With EAM (force field), we obtain for AlWMoNi (F-43m) a lowest optical phonon frequency at Γ (imaginary shown as negative) of 170.4 cm-1.